When GeSiC (Imm2) (+1.5% uniaxial deformation along [100]) is calculated with GGA-PBEsol, the lowest q = 0 optical phonon frequency ν_opt (minus sign if imaginary) is 119.1 1/cm.

We ran r²SCAN on Sn4GeTe5 (I4) and found that its lowest q = 0 optical phonon frequency ν_opt (minus sign if imaginary) is -32.89 1/cm.